Computed values

With PBE, we obtain for Al₄AsSb₃ in P3m1 (remark: doubtful: the gap is so narrow that the bands may be inverted) an electron effective mass m* of 0.09 m_0. With PBEsol, we obtain for MgSiAs₂O₈ in Amm2 (+2% axial strain in the [010] direction) an electron effective mass m* of 0.39 m_0. With PBEsol, we obtain for scheelite-type ZrGeO₄ (+0.75% axial strain in the [001] direction) an electron effective mass m* of 0.86 m_0. Calculations on Cd₂V₂O₇ in C2/m ((001)-plane biaxial strain: -3.6%) with PBEsol (remark: doubtful) yield an electron effective mass m* of 1.16 m_0. With mBJ, we obtain for ScZnAlO₄ in R3m an electron effective mass m* of 0.81 m_0. Calculations on a sheet of GeCrTe3 (+1.2% biaxial strain in its plane) with TPSS yield an electron effective mass m* of 0.62 m_0. With PBE+D3(BJ), we obtain for WMoSTe2Se in Pmn21 (+2.4% biaxial strain in the (010) plane) an electron effective mass m* of 0.67 m_0. Calculations on Zr₃Ge₃N₈ in C2 ((100)-plane biaxial strain: +1%) with PBEsol yield an electron effective mass m* of 0.60 m_0. With AM05, we obtain for Ti2N2O in Cmc21 (-0.75% biaxial strain in the (010) plane) an electron effective mass m* of 0.88 m_0. Calculations on Y₂Sc₂AlInN₆ in P2/m ((001)-plane biaxial strain: -4.5%) with PBEsol (remark: doubtful: the gap is so narrow that the bands may be inverted) yield an electron effective mass m* of 0.33 m_0. Calculations on SnCl₄ in P2/c with rev-vdW-DF2 yield an electron effective mass m* of 0.63 m_0. With PBE+D3(BJ), we obtain for WMoSe4 in P-6m2 an electron effective mass m* of 0.49 m_0. Calculations on YIn₂AlO₆ in R3 (+0.8% axial strain in the [0001] direction) with SCAN yield an electron effective mass m* of 0.32 m_0. With PBEsol, we obtain for TeMoO₆ in I4/m an electron effective mass m* of 0.33 m_0. Calculations on rocksalt TlI with AM05 yield an electron effective mass m* of 0.28 m_0. With PBEsol, we obtain for TiSiO₄ in P2 (under 5 GPa) (remark: doubtful) an electron effective mass m* of 2.82 m_0. With SCAN, we obtain for K₂PtC₂ in P-3m1 an electron effective mass m* of 0.22 m_0. Calculations on CdZnTe₂ in P-4m2 with PW91 yield an electron effective mass m* of 0.06 m_0. With r2SCAN, we obtain for CaSrHf2O6 in Amm2 an electron effective mass m* of 0.56 m_0. With PBE, we obtain for TaNbO5 in Pmm2 an electron effective mass m* of 0.66 m_0. Calculations on BaSr3F8 in R-3m (+0.5% biaxial strain in the (0001) plane) with PBEsol yield an electron effective mass m* of 0.50 m_0. With LDA, we obtain for Sn₃SiS₄Se₄ in P-3m1 (remark: doubtful: the gap is so narrow that the bands may be inverted) an electron effective mass m* of 0.41 m_0. With RPBE, we obtain for a 2D sheet of SnPtS₂Se₂ (under an in-plane biaxial strain of +1.2%) an electron effective mass m* of 0.55 m_0. With LDA, we obtain for La₂YAlO₆ in P4/mmm an electron effective mass m* of 0.69 m_0.